First-principles data

- amorphous SiO2 with a surface OH density of 4.1 nm⁻², etch step (*O)2SiF2 + NH3(g) → (*O)SiF2(NH2) + *OH (NH3 breaking the Si-O back bond; once the site has reacted with 1 HF), reacting Si: initial d(Si-F) = 1.57, 1.58 Å, d(Si-O) = 1.59, 1.61 Å, 1.59 Å bond broken, 1.45 nm² supercell: HSE06-D3(BJ)//r2SCAN+rVV10 with a ωB97M-V cluster correction (remark: not checked against measurements; one patch of a glass that a learned potential made; one site of one small amorphous model; other bonds change too; the surface is metastable, as it has a lower form) E(product) − E(separated reactants) 0.06 eV
- bare molybdenum(110), reaction Mo(CO)6 → Mo(CO)5* + CO* at a full inhibitor layer of butanoic acid (bound by nPrCOOH → C4H7O* + O* + ½ H2; 3.9 per nm²), surface cell area 1.54 nm²: rev-vdW-DF2//r2SCAN+rVV10 (remark: not checked against measurements; the inhibitors move aside, over an unknown barrier) ΔE_rxn (separated reactants → adsorbed products) 0.17 eV
- the reaction COOH* → CO2* + H* on N-terminated ε-TaN(10-11): optB88-vdW//rev-vdW-DF2 (remark: not checked against measurements) energy of reaction with all species adsorbed separately -1.18 eV
- step Si2H6* + F* → SiH3SiH2* + HF* on the Ru/Si-terminated (110) facet of RuSi in the CsCl structure: r2SCAN+rVV10//rev-vdW-DF2 (remark: not checked against measurements; an adsorbate has partly split; a bond is so stretched that an adsorbate may be little more than its pieces) energy of reaction with all species adsorbed separately 1.10 eV
- Rh(211) surface reaction Cp + O → cyclo[CCHCHCHCH] + OH (all species adsorbed): RPBE//rev-vdW-DF2 (remark: not checked against measurements) energy of reaction with all species adsorbed separately 0.39 eV
- a-Zr2Al2O7, reaction Al-O + HF → Al-F + H-O of one molecule with one Al-O bond, minimum encountered when sampling such bonds: rev-vdW-DF2 on r2SCAN+rVV10 geometries (remark: the same calculation in r2SCAN+rVV10 missed its lab check on reaction energies; a learned potential made the glass; the search is unsure in glasses with a metal; the attacked bond doesn't fully break) reaction energy relative to the gas-phase molecule and the pristine glass (negative = exothermic) -1.05 eV
- reaction Zn(C2H5)(acac)* → Zn(acac)* + C2H5* on Cu(111), acac: acetylacetonate: RPBE//rev-vdW-DF2 (remark: this method puts whole depositions too far uphill) energy of reaction with all species adsorbed separately -0.25 eV
- CH2C(C)C(C)CH* → CH2CC* + CHCC* on Ru(10-11): optB88-vdW//rev-vdW-DF2 (remark: not checked against measurements) energy of reaction with all species adsorbed separately -0.21 eV
- surface reaction HCO* → CO* + H* on the Si-terminated PtSi(011) surface (axes b < a < c): RPBE//rev-vdW-DF2 (remark: not checked against measurements) energy of reaction with all species adsorbed separately -0.25 eV
- CH3C* dissociation to CH2C* + H* at the (111) surface of iridium: rev-vdW-DF2 (remark: not checked against measurements) energy of reaction with all species adsorbed separately 0.20 eV
- cleavage of chlorine from surface-bound AlCl4, with AlCl3 and Cl both staying adsorbed, on Al3Ta(110) terminated by aluminum: rev-vdW-DF2 (remark: this method puts whole depositions too far uphill) energy of reaction with all species adsorbed separately -0.16 eV
- bare tungsten(110), reaction Mo(NMe2)4 → Mo(NMe2)3* + NMe2* (Mo(NMe2)4 = tetrakis(dimethylamido)molybdenum) at a full inhibitor layer of acetylacetone (enol) (bound by Hacac → C5H7O2* + ½ H2; 2.7 per nm²), less one molecule per cell,, surface cell area 1.48 nm²: r2SCAN+rVV10 (remark: not checked against measurements) ΔE_rxn (separated reactants → adsorbed products) -0.39 eV